Computed values

Crystal & Symmetry & System & Theory & Remark & Segregation energy (on the site nearest the fault plane, negative if bound) [eV] & Segregation energy (on the lowest site near the fault, negative if bound) [eV] \\
\hline
Au (gold) & Fm-3m, no. 225 & Pd_Au at the (111) intrinsic stacking fault & PBEsol on rescaled r²SCAN geometries (VASP) & not checked against measurements & 0.066 & 0.009 \\